DFT results

Compound, Space group, Case, Method, Shear modulus [GPa], Young's modulus [GPa]
Y2Os3Pt, P63/mmc, no spin, DFT-PBE, 71, 191
NaCl-type yttrium arsenide, -, -, DFT-r2SCAN, 58, 140
GaIr3Se5, Pmn21, -, r²SCAN+rVV10, 79, 200
Au2Ga2Sb, P63/mmc, -, DFT-r2SCAN, 17, 47
Hg2PO3F, Ibam, -, r²SCAN+rVV10, 10, 28
Al2HoNi, Cmcm, -, DFT-r2SCAN, 64.8, 160
half-Heusler FeSbTa, -, -, r²SCAN+rVV10, 101, 259
BeSnO3, R-3c, -, DFT-PBE, 97.3, 247